HSE12 run on tetragonal TiNbZn2 (P4/mmm) finished: lowest optical phonon frequency at Γ (imaginary shown as negative) = 166.0 1/cm
PBEsol run on orthorhombic BeSiN2 (Pna21) (remark: without LO-TO splitting) finished: highest Γ-point phonon frequency = 929 1/cm
r2SCAN run on Ti2NbAl9 (P-3m1) finished: mass per unit volume = 3.846 g/cm3, mean NN distance = 2.780 Å, lattice parameter along the a axis = 5.603 Å, c = 6.852 Å, average nearest-neighbor distance around Ti (CN = 12) = 2.796 Å, average nearest-neighbor distance around Nb (CN = 12) = 2.808 Å
rMS-RPBEl run on trigonal Co2Al2Ge (P-3m1) finished: formation energy = -0.4 eV/atom
HSE06 run on tetragonal W3Mo3Al2 (P-4m2) finished: formation energy = 0.1 eV/atom
PBEsol+SOC run on NaBaAgSnS4 (I-4), at 3 GPa finished: calculated minimum direct energy gap = 1.685 eV
PBEsol run on orthorhombic Pb3S2Se (Cmcm) finished: Hill-averaged shear modulus GH = 30.90 GPa, Young's modulus (Voigt–Reuss–Hill average) = 78.58 GPa, polycrystalline Poisson's ratio ν (Hill average) = 0.271, isotropic aggregate VP = 3.524 km/s, transverse sound velocity vt of the polycrystalline aggregate = 1.974 km/s
LDA run on cubic HfPdAgAl (F-43m) finished: compression modulus = 165 GPa
HSE12s run on trigonal Ti2S3Te (P3m1) finished: DOS within ~0.2 eV of EF = 0.271 states/eV per atom
GFN1-xTB (tight binding) run on tetragonal SnSi9 (I-4), at the lattice parameters of GeSi9 finished: calculated band-gap energy = 0.4 eV
HSE06 run on triclinic CoSnCl5F (P1) finished: magnetic moment = 0.4 μ_B/atom
AM05 run on orthorhombic GaAl4N5 (Imm2) (remark: doubtful) finished: directionally averaged hole effective mass (harmonic mean) = 0.903 m_e
SOGGA run on Cd4SeS2Te (Cm) (remark: doubtful: it includes the strain energy of another functional's geometry) finished: formation energy = -0.5 eV/atom
HSE06 run on monoclinic CdSnPAs (Cc) finished: average nearest-neighbor distance around Cd (CN = 4) = 2.622 Å
PBEsol run on AlB2-type ZrB2 (P6/mmm), +4.5% shear strain between [11-20] and [1-100] finished: DOS within ~0.2 eV of EF = 0.101 states/eV per atom, ΔE vs. the undeformed cell = 17.22 meV/atom, shear stress σs = 12.08 GPa
HSE06 run on monoclinic CoAgInSe3 (Cm) (remark: not the ground state) finished: formation energy = -0.6 eV/atom